compound	case	method	remark	electrostatic potential jump across the slab, top minus bottom vacuum [V]
1L-GaSe on polar 1L-In2Te3 (α-In2Se3 type)	(2×2)/(√3×√3)R30° supercell, polar layer strained to match, polarization pointing away from GaSe on its octahedral side	rev-vdW-DF2	not checked against measurements	-0.735